Simulation summary

Formula  Symmetry  Functional  Computed band gap Eg [eV]
MgZn₂Ge₃  Cmmm  OFR2  0.00